Calculated properties

Compound & Space group & System & Functional & Remark & Result \\
\hline
chalcopyrite cadmium germanium arsenide & - & at p = 1 GPa & MACE-MPA-0 (machine-learned potential) & - & mean atomic volume 25.9 Å^3/atom \\
RbLiGeF6 & P312 & - & HSE06 & - & computed energy gap 8.66 eV \\
Cr3In & Pm-3n & - & BEEF-vdW & doubtful: the cell is unstable against strain in DFT & polycrystalline longitudinal elastic wave velocity v_l 5.580 km s⁻¹; polycrystalline shear wave velocity 2.513 km s⁻¹; Θ_D (elastic) 351.5 K \\
Sc2PbZrO6 & R3, rhombohedral & - & LDA & - & computed E_g^dir 3.122 eV \\
BaSrHfS4 & Cmmm, orthorhombic & - & r²SCAN & - & formation energy -2.19 eV per atom \\
Y2Cu4As5 & I4/mmm, tetragonal & - & PET-OMAD-S (machine-learned potential) & without LO-TO splitting & maximum zone-center phonon frequency (no LO-TO splitting) 224 1/cm \\
VSSe & Cm, monoclinic & - & HSE06+D3(BJ) & - & computed energy gap 0.61 eV \\
Na8SF6 & R-3 & - & PET-MAD-S 1.6+D3(BJ) (machine-learned potential) & - & formation energy -2.56 eV per atom \\
KCu2AsO4 & I222, orthorhombic & - & HSE12s & - & computed E_g^dir 2.783 eV \\
CdBe3S3Te & R3m & - & PBEsol & - & computed E_g^dir 1.388 eV \\
PbI2 (lead iodide) & - & nanosheet, -0.5% equibiaxial in-plane strain & HSE06@PBE & - & ionization energy 6.85 eV \\
Ga3B5N7P & P3m1, trigonal & - & LAK & - & electron band mass 0.90 m₀ \\
Ba2SiSSe3 & P21/m, monoclinic & - & HSE12 & - & computed E_g^dir 3.659 eV \\
CsCr5Se8 & C2/m, monoclinic & - & r²SCAN & - & largest atomic spin magnetic moment 3.198 μ_B \\
HfNi2Si2 & I4/mmm, tetragonal & -1.5% uniaxial deformation along [100] & LAK & - & electronic density of states near the Fermi level (within about 0.2 eV) 0.514 states/eV per atom \\
Y4IrTe3 & Cmmm, orthorhombic & ordered Imma structure & OFR2 & doubtful: a label or description may not fit the structure that was computed & electronic density of states near the Fermi level (within about 0.4 eV) 0.646 states/eV per atom \\
ordered Cd0.875Zn0.125Se0.125Te0.875 & R3m, rhombohedral & biaxial ε_∥ = +2%, (0001) plane & r²SCAN & - & mean atomic volume 34.4 Å^3/atom \\
ordered Zn0.5Hg0.5Se & P21/m, monoclinic & - & rev-vdW-DF2 & - & density 6.718 g/cm^3; average distance from each atom to its closest neighbor 2.474 Å; lattice parameter a 6.090 Å; b-axis lattice constant 4.087 Å; unit-cell parameter c 8.419 Å; β angle of the conventional unit cell 90.45 deg \\
C4H5N3Se & P-1, triclinic & - & r2SCAN+D3(BJ) & doubtful & harmonic average of the effective mass of holes over crystal directions 3.733 m₀ \\
Nb2PtAl3 & R-3m, rhombohedral & - & LDA & - & electronic density of states near the Fermi level (within about 0.2 eV) 0.499 states/eV per atom \\
VWFe & P4/nmm, tetragonal & - & PBEsol & - & density 12.19 g/cm^3; average distance from each atom to its closest neighbor 2.549 Å; lattice parameter a 3.010 Å; unit-cell parameter c 8.741 Å; average of the 8 shortest interatomic distances from the W site 2.658 Å \\
HfAu4Cd & C2/m & - & HISS & - & electronic density of states near the Fermi level (within about 0.2 eV) 0.260 states/eV per atom \\
Cr4C3O & Cmmm, orthorhombic & - & r²SCAN & - & formation energy -0.38 eV per atom \\
Ge7Se6Te & C2/m, monoclinic & - & PET-OMat-S (machine-learned potential) & - & mean atomic volume 23.4 Å^3/atom \\